{"formula": "N2O adsorbed on Si(100)-(2×1), with one Cl on each dimer atom", "case": "coverage 0.85 per nm², reacted: split into N2 (unbound) and O (on Si), 1 N-O bond opened", "xc": "HSE06-D3//r2SCAN+rVV10", "remark": "not checked against measurements; other products may be lower", "reactive chemisorption energy, gas-phase reference (negative = exothermic) [eV]": -4.75}